First-principles data

At the r2SCAN+U level, Mg14MnVO16 (space group P4/mmm) shows a number of electrons in occupied 3d states per Mn atom of 5.2, a barycentre of the filled part of the Mn 3d band referenced to the valence band edge Ev of -3.57 eV, a number of electrons in occupied 3d states per V atom of 3.6, a barycentre of the filled part of the V 3d band referenced to the valence band edge Ev of -1.08 eV, a number of electrons in occupied 2p states per O atom of 5.5 and a barycentre of the filled part of the O 2p band referenced to the valence band edge Ev of -4.97 eV.

According to r2SCAN+rVV10, Pb2Fe(CN)6 (space group P-3) has a number of electrons in occupied 2p states per C atom of 2.4, a barycentre of the filled part of the C 2p band referenced to the valence band edge Ev of -3.88 eV, a number of electrons in occupied 2p states per N atom of 3.7 and a barycentre of the filled part of the N 2p band referenced to the valence band edge Ev of -3.55 eV.

At the r2SCAN+rVV10 level, Ta2WTe6 (space group C2/m) shows a number of electrons in occupied 5p states per Te atom of 4.2 and a DOS-weighted average of E − EF over occupied Te 5p states of -3.29 eV.

According to r2SCAN meta-GGA, Ti3NbIn2N2 (space group P3m1) has a number of electrons in occupied 5p states per In atom of 2.3, a DOS-weighted average of E − EF over occupied In 5p states of -3.43 eV, a number of electrons in occupied 2p states per N atom of 4.1 and a DOS-weighted average of E − EF over occupied N 2p states of -5.92 eV.

At the r2SCAN meta-GGA level, RbNaTa2O6 (space group P4/mmm) shows a number of electrons in occupied 4p states per Rb atom of 5.9, a barycentre of the filled part of the Rb 4p band referenced to the valence band edge Ev of -8.30 eV, a number of electrons in occupied 5d states per Ta atom of 2.3, a barycentre of the filled part of the Ta 5d band referenced to the valence band edge Ev of -3.70 eV, a number of electrons in occupied 2p states per O atom of 5.0 and a barycentre of the filled part of the O 2p band referenced to the valence band edge Ev of -2.29 eV.

According to r2SCAN+rVV10, NH4BeCl3 (space group P1) has a number of electrons in occupied 2p states per N atom of 4.2, a barycentre of the filled part of the N 2p band referenced to the valence band edge Ev of -7.48 eV, a number of electrons in occupied 1s states per H atom of 0.5, a barycentre of the filled part of the H 1s band referenced to the valence band edge Ev of -7.47 eV, a number of electrons in occupied 3p states per Cl atom of 5.4 and a barycentre of the filled part of the Cl 3p band referenced to the valence band edge Ev of -1.51 eV.

According to r2SCAN meta-GGA, V4SiTe4S4 (space group F-43m) has a number of electrons in occupied 3d states per V atom of 3.8, a barycentre of the filled part of the V 3d band referenced to the valence band edge Ev of -1.82 eV, a number of electrons in occupied 3p states per Si atom of 2.5, a number of electrons in occupied 5s states per Te atom of 1.8, a barycentre of the filled part of the Te 5s band referenced to the valence band edge Ev of -11.36 eV and a number of electrons in occupied 5p states per Te atom of 4.4.

At the r2SCAN meta-GGA level, ZrPt12In3 (space group P4/mmm) shows a number of electrons in occupied 5p states per In atom of 2.1 and a DOS-weighted average of E − EF over occupied In 5p states of -4.70 eV.

According to r2SCAN+rVV10, La6PtSe5 (space group C2/m) has a number of electrons in occupied 5d states per La atom of 2.1, a DOS-weighted average of E − EF over occupied La 5d states of -2.92 eV, a number of electrons in occupied 4f states per La atom of 0.2, a DOS-weighted average of E − EF over occupied La 4f states of -2.67 eV, a number of electrons in occupied 5d states per Pt atom of 8.8 and a DOS-weighted average of E − EF over occupied Pt 5d states of -3.55 eV.

According to r2SCAN meta-GGA, La3Pd2Ge4 (space group C2/m) has a number of electrons in occupied 5d states per La atom of 2.0, a DOS-weighted average of E − EF over occupied La 5d states of -2.21 eV, a number of electrons in occupied 4f states per La atom of 0.2, a DOS-weighted average of E − EF over occupied La 4f states of -1.58 eV, a number of electrons in occupied 4d states per Pd atom of 9.2 and a DOS-weighted average of E − EF over occupied Pd 4d states of -3.27 eV.

At the r2SCAN+rVV10 level, Cs2Li2GeS4 (space group P-1) shows a number of electrons in occupied 5p states per Cs atom of 6.0, a barycentre of the filled part of the Cs 5p band referenced to the valence band edge Ev of -7.54 eV, a number of electrons in occupied 4s states per Ge atom of 1.2, a barycentre of the filled part of the Ge 4s band referenced to the valence band edge Ev of -9.40 eV, a number of electrons in occupied 4p states per Ge atom of 2.2 and a number of electrons in occupied 3p states per S atom of 5.0.

According to r2SCAN meta-GGA, MoNi6Zn (space group P4/mmm) has a number of electrons in occupied 4d states per Mo atom of 5.4, a DOS-weighted average of E − EF over occupied Mo 4d states of -3.88 eV, a number of electrons in occupied 3d states per Ni atom of 8.9, a DOS-weighted average of E − EF over occupied Ni 3d states of -2.22 eV, a number of electrons in occupied 3d states per Zn atom of 10 and a DOS-weighted average of E − EF over occupied Zn 3d states of -7.44 eV.

According to r2SCAN meta-GGA, Sc3RuGa2 (space group P4/mmm) has a number of electrons in occupied 3d states per Sc atom of 1.9, a DOS-weighted average of E − EF over occupied Sc 3d states of -1.94 eV, a number of electrons in occupied 4d states per Ru atom of 7.4, a DOS-weighted average of E − EF over occupied Ru 4d states of -2.18 eV, a number of electrons in occupied 4s states per Ga atom of 1.2 and a DOS-weighted average of E − EF over occupied Ga 4s states of -6.63 eV.

At the r2SCAN meta-GGA level, Cs2MoC2O4S5 (space group Pna21) shows a number of electrons in occupied 5p states per Cs atom of 6.0, a barycentre of the filled part of the Cs 5p band referenced to the valence band edge Ev of -7.85 eV, a number of electrons in occupied 4d states per Mo atom of 4.2, a barycentre of the filled part of the Mo 4d band referenced to the valence band edge Ev of -4.43 eV, a number of electrons in occupied 2p states per C atom of 1.9 and a barycentre of the filled part of the C 2p band referenced to the valence band edge Ev of -7.22 eV.

According to r2SCAN+rVV10, Ca5Sn2Bi6 (space group Pbam) has a number of electrons in occupied 5s states per Sn atom of 1.5, a DOS-weighted average of E − EF over occupied Sn 5s states of -7.91 eV, a number of electrons in occupied 5p states per Sn atom of 2.7, a number of electrons in occupied 6s states per Bi atom of 1.8, a DOS-weighted average of E − EF over occupied Bi 6s states of -11.01 eV and a number of electrons in occupied 6p states per Bi atom of 4.1.

At the r2SCAN meta-GGA level, FeRh4Ir4 (space group I4/mmm) shows a number of electrons in occupied 3d states per Fe atom of 6.5, a DOS-weighted average of E − EF over occupied Fe 3d states of -3.56 eV, a number of electrons in occupied 4d states per Rh atom of 8.2, a DOS-weighted average of E − EF over occupied Rh 4d states of -3.16 eV, a number of electrons in occupied 5d states per Ir atom of 7.8 and a DOS-weighted average of E − EF over occupied Ir 5d states of -3.80 eV.

According to r2SCAN+U, NiPtRhO6 (space group P-31c) has a number of electrons in occupied 2p states per O atom of 4.8 and a DOS-weighted average of E − EF over occupied O 2p states of -3.92 eV.

At the r2SCAN meta-GGA level, MgGaAlO4 (space group Imma) shows a number of electrons in occupied 2p states per O atom of 5.2 and a barycentre of the filled part of the O 2p band referenced to the valence band edge Ev of -2.28 eV.

According to r2SCAN+U+rVV10, CsAgMn2Cl6 (space group C2/c) has a number of electrons in occupied 5p states per Cs atom of 6.0, a barycentre of the filled part of the Cs 5p band referenced to the valence band edge Ev of -6.88 eV, a number of electrons in occupied 4d states per Ag atom of 9.9, a barycentre of the filled part of the Ag 4d band referenced to the valence band edge Ev of -1.72 eV, a number of electrons in occupied 3d states per Mn atom of 5.2 and a barycentre of the filled part of the Mn 3d band referenced to the valence band edge Ev of -3.13 eV.

At the r2SCAN meta-GGA level, InSn2 (space group C2/m) shows a number of electrons in occupied 5s states per In atom of 1.4, a DOS-weighted average of E − EF over occupied In 5s states of -4.48 eV, a number of electrons in occupied 5p states per In atom of 1.7, a DOS-weighted average of E − EF over occupied In 5p states of -3.97 eV, a number of electrons in occupied 5s states per Sn atom of 1.7 and a DOS-weighted average of E − EF over occupied Sn 5s states of -6.53 eV.

At the r2SCAN meta-GGA level, Cu2NiAlS4 (space group C2) shows a number of electrons in occupied 3d states per Cu atom of 9.6, a DOS-weighted average of E − EF over occupied Cu 3d states of -2.22 eV, a number of electrons in occupied 3d states per Ni atom of 8.5, a DOS-weighted average of E − EF over occupied Ni 3d states of -2.64 eV, a number of electrons in occupied 3p states per Al atom of 1.6 and a number of electrons in occupied 3p states per S atom of 4.8.

At the r2SCAN+U level, Ag3Ni2F7 (space group I4/mmm) shows a number of electrons in occupied 4d states per Ag atom of 10, a barycentre of the filled part of the Ag 4d band referenced to the valence band edge Ev of -0.75 eV, a number of electrons in occupied 3d states per Ni atom of 8.1, a barycentre of the filled part of the Ni 3d band referenced to the valence band edge Ev of -2.15 eV, a number of electrons in occupied 2p states per F atom of 5.7 and a barycentre of the filled part of the F 2p band referenced to the valence band edge Ev of -3.67 eV.

At the r2SCAN meta-GGA level, ZrTi2O6 (space group Cm) shows a number of electrons in occupied 4d states per Zr atom of 1.6, a barycentre of the filled part of the Zr 4d band referenced to the valence band edge Ev of -3.05 eV, a number of electrons in occupied 3d states per Ti atom of 1.9, a barycentre of the filled part of the Ti 3d band referenced to the valence band edge Ev of -3.02 eV, a number of electrons in occupied 2p states per O atom of 4.9 and a barycentre of the filled part of the O 2p band referenced to the valence band edge Ev of -2.14 eV.

At the r2SCAN meta-GGA level, Y3Pd3Zn (space group Cmcm) shows a number of electrons in occupied 4d states per Y atom of 2.0, a DOS-weighted average of E − EF over occupied Y 4d states of -2.30 eV, a number of electrons in occupied 4d states per Pd atom of 9.3, a DOS-weighted average of E − EF over occupied Pd 4d states of -3.56 eV, a number of electrons in occupied 3d states per Zn atom of 10 and a DOS-weighted average of E − EF over occupied Zn 3d states of -7.47 eV.